Computed values

SOGGA run on Zr4Ir3PtGa2Al2 (Imm2, orthorhombic) (remark: doubtful: it includes the strain energy of another functional's geometry) finished: formation energy from the elements = -0.8 eV atom⁻¹